Calculated properties

formula	symmetry	system	theory	remark	isotropic ²⁵Mg hyperfine coupling a [MHz]	axial ²⁵Mg hyperfine coupling b (A∥ = a + 2b) [MHz]
magnesia	Fm-3m	pair made of B replacing Mg and Na replacing Mg (B_Mg–Na_Mg), charge -1, spin 1/2, about Cs symmetry, nucleus: Mg with 6 O at 2.05 to 2.13 Å and 1 B at 2.53 Å, 2.53 Å from the atom with the most spin, mean of 2 alike	r2SCAN on HSE06 geometries	the isotropic part lacks core polarization	-4.47	-0.12